DFT results

[DFT-r2SCAN] Na3 O8 P2 Sc1 in C2/m, No. 12: ⟨dNN⟩ (Sc site, 6-fold coordination) = 2.109 Å